{"formula": "breithauptite (NiSb)", "sg": "P6_3/mmc", "case": "biaxially strained by +1% in the (0001) plane", "xc": "MACE-MPA-0 (machine-learned potential)", "E_strained − E_unstrained [meV atom⁻¹]": 2.524, "average in-plane stress (σ_xx + σ_yy)/2 (tensile > 0) [GPa]": 2.247}
{"formula": "trigonal Mo3TiN4", "sg": "P-3m1", "case": "biaxially strained by +1% in the (0001) plane", "xc": "SevenNet-l3i5 (machine-learned potential)", "E_strained − E_unstrained [meV atom⁻¹]": 2.846, "average in-plane stress (σ_xx + σ_yy)/2 (tensile > 0) [GPa]": 4.488}
{"formula": "monoclinic TiSi2O6", "sg": "C2", "case": "biaxially strained by +0.75% in the (001) plane", "xc": "MACE-MPA-0+D3(BJ) (machine-learned potential)", "E_strained − E_unstrained [meV atom⁻¹]": 0.356, "average in-plane stress (σ_xx + σ_yy)/2 (tensile > 0) [GPa]": 0.521}
{"formula": "tetragonal ordered W0.75Mo0.25O3", "sg": "P4/mmm", "case": "biaxially strained by -2.4% in the (110) plane", "xc": "DFT-r2SCAN", "E_strained − E_unstrained [meV atom⁻¹]": 24.59, "average in-plane stress (σ_xx + σ_yy)/2 (tensile > 0) [GPa]": -12.06}
{"formula": "monoclinic Sn5Pb5S6Te4", "sg": "Cm", "case": "biaxially strained by -1.2% in the (100) plane", "xc": "PET-OMAD-S (machine-learned potential)", "E_strained − E_unstrained [meV atom⁻¹]": 3.016, "average in-plane stress (σ_xx + σ_yy)/2 (tensile > 0) [GPa]": -1.500}
{"formula": "trigonal Ir3Ru7", "sg": "P3m1", "case": "+1.12% [11-20]/[1-100] shear strain", "xc": "MACE-MPA-0 (machine-learned potential)", "E_strained − E_unstrained [meV atom⁻¹]": 1.308, "shear component of the stress tensor [GPa]": 2.670}
{"formula": "Sc2InN3", "sg": "I4/mmm", "case": "-0.75% uniaxial strain along [110]", "xc": "DFT-PBEsol", "E_strained − E_unstrained [meV atom⁻¹]": 0.730, "longitudinal stress in uniaxial tension (+) or compression (−) [GPa]": -2.415}
{"formula": "tetragonal Al6CuPt2", "sg": "I4/mmm", "case": "biaxially strained by +1.5% in the (001) plane", "xc": "MACE-MPA-0 (machine-learned potential)", "E_strained − E_unstrained [meV atom⁻¹]": 2.997, "average in-plane stress (σ_xx + σ_yy)/2 (tensile > 0) [GPa]": 1.906}
{"formula": "V6SnGe", "sg": "Pm-3", "case": "+1.5% biaxial strain in the (001) plane", "xc": "SevenNet-0 (machine-learned potential)", "E_strained − E_unstrained [meV atom⁻¹]": 3.498, "average in-plane stress (σ_xx + σ_yy)/2 (tensile > 0) [GPa]": 2.609}
{"formula": "triclinic ordered ZrBr1.5Cl2.5", "sg": "P1", "case": "biaxially strained by -1% in the (001) plane", "xc": "DFT (LDA)", "E_strained − E_unstrained [meV atom⁻¹]": 0.588, "average in-plane stress (σ_xx + σ_yy)/2 (tensile > 0) [GPa]": -0.365}
{"formula": "Mo4SSe7", "sg": "P3m1", "case": "-1.2% biaxial strain in the (0001) plane", "xc": "GFN1-xTB (tight binding)", "remark": "doubtful: it relaxed to a cell whose proportions differ from the given one's by over 8%", "E_strained − E_unstrained [meV atom⁻¹]": 2.849, "average in-plane stress (σ_xx + σ_yy)/2 (tensile > 0) [GPa]": -1.954}
{"formula": "Pb2ZrGeO6", "sg": "Amm2", "case": "-1.2% biaxial strain in the (100) plane", "xc": "DFT-PBE", "E_strained − E_unstrained [meV atom⁻¹]": 1.135, "average in-plane stress (σ_xx + σ_yy)/2 (tensile > 0) [GPa]": -1.103}
{"formula": "tetragonal PbRuBa2O6", "sg": "P4/mmm", "case": "ε = +3.6% along [100], all other strain components zero", "xc": "DFT-PBEsol", "remark": "doubtful", "E_strained − E_unstrained [meV atom⁻¹]": 12.12}
{"formula": "SnSSe", "case": "sheet, +0.75% uniaxial strain in its plane, at right angles to a shortest lattice vector", "xc": "DFT-PBE", "E_strained − E_unstrained [meV atom⁻¹]": 0.345, "uniaxial stress (tension positive) [N/m]": 0.445}
{"formula": "orthorhombic TaAlO4", "sg": "Cmmm", "case": "biaxially strained by +2% in the (100) plane", "xc": "DFT-PBE", "E_strained − E_unstrained [meV atom⁻¹]": 13.57, "average in-plane stress (σ_xx + σ_yy)/2 (tensile > 0) [GPa]": 10.16}
{"formula": "orthorhombic Rh3OsB8", "sg": "Amm2", "case": "biaxially strained by -0.8% in the (001) plane", "xc": "SevenNet-l3i5 (machine-learned potential)", "E_strained − E_unstrained [meV atom⁻¹]": 1.643, "average in-plane stress (σ_xx + σ_yy)/2 (tensile > 0) [GPa]": -3.620}
{"formula": "monoclinic NiPt2TiSi4", "sg": "Pm", "case": "+2% biaxial strain in (010), no Poisson relaxation", "xc": "DFT-PBEsol", "remark": "doubtful", "E_strained − E_unstrained [meV atom⁻¹]": 12.65}
{"formula": "orthorhombic NiCo3Si8", "sg": "Cmmm", "case": "-4.5% biaxial strain in (001), no Poisson relaxation", "xc": "GFN1-xTB (tight binding)", "E_strained − E_unstrained [meV atom⁻¹]": 67.49, "average in-plane stress (σ_xx + σ_yy)/2 (tensile > 0) [GPa]": -20.08}
{"formula": "monoclinic ordered In0.5Ga0.5As", "sg": "Cm", "case": "ε_[100] = -2.4%, uniaxial", "xc": "MACE-MPA-0 (machine-learned potential)", "E_strained − E_unstrained [meV atom⁻¹]": 3.137, "longitudinal stress in uniaxial tension (+) or compression (−) [GPa]": -1.538}
{"formula": "orthorhombic Pt2Ti2GeSi", "sg": "Pmn2_1", "case": "ε_[010] = +1%, uniaxial", "xc": "MACE-MPA-0 (machine-learned potential)", "E_strained − E_unstrained [meV atom⁻¹]": 0.719, "longitudinal stress in uniaxial tension (+) or compression (−) [GPa]": 1.466}
{"formula": "trigonal Nb2HfCN2", "sg": "P3m1", "case": "biaxially strained by -2% in the (11-20) plane", "xc": "PET-OMat-S (machine-learned potential)", "E_strained − E_unstrained [meV atom⁻¹]": 13.39, "average in-plane stress (σ_xx + σ_yy)/2 (tensile > 0) [GPa]": -9.528}
{"formula": "rhombohedral Sb", "sg": "R-3m", "case": "+1% biaxial strain in the (0001) plane", "xc": "SCAN", "E_strained − E_unstrained [meV atom⁻¹]": 1.995, "average in-plane stress (σ_xx + σ_yy)/2 (tensile > 0) [GPa]": 1.056}
{"formula": "rhombohedral ordered NiGe0.25Si0.75", "sg": "R3", "case": "biaxially strained by -3.6% in the (0001) plane", "xc": "PET-OMat-S (machine-learned potential)", "E_strained − E_unstrained [meV atom⁻¹]": 18.05, "average in-plane stress (σ_xx + σ_yy)/2 (tensile > 0) [GPa]": -6.627}
{"formula": "In2GaAl3N6", "sg": "Cm", "case": "-2.4% uniaxial strain along [100]", "xc": "PET-MAD-S 1.6+D3(BJ) (machine-learned potential)", "E_strained − E_unstrained [meV atom⁻¹]": 5.381, "longitudinal stress in uniaxial tension (+) or compression (−) [GPa]": -5.992}